| formula | case | functional | remark | ⁷¹Ga NMR quadrupolar coupling parameter C_Q [MHz] | EFG asymmetry parameter η |
|---|---|---|---|---|---|
| non-crystalline InGaZnO4 | Ga atom (neighbours O at 1.81, 1.84 and 1.88 Å; H at 1.59 Å; nearest metal Ga at 2.81 Å; 1.59 Å from the defect) at interstitial H (charge -1; as H on metal; nearest metals Ga at 1.6 Å, Ga at 2.1 Å, Zn at 3.3 Å, In at 3.3 Å and Ga at 3.3 Å) | HSE06 on r2SCAN geometries | such values missed their lab check; a learned potential made the glass; usually not the lowest form at this charge | 17.8 | 0.29 |